Computed values

Within r2SCAN+rVV10 with HSE06 band edges, I4/mmm TiGa3(001) on I-42d MgGeP2(001) (remark: this method failed a lab check: a barrier's change between two metals on one substrate) is found to have a barrier height Φ_Bn of 1.26 eV and a barrier height Φ_Bp of 0.823 eV.

Within r2SCAN with hybrid band edges, the Nb0.7Mg0.3O2.05–GaN interface (remark: a learned potential made the glass; this method failed a lab check: barrier for electrons) is found to have an electron barrier from GaN into Nb0.7Mg0.3O2.05 of 1.03 eV.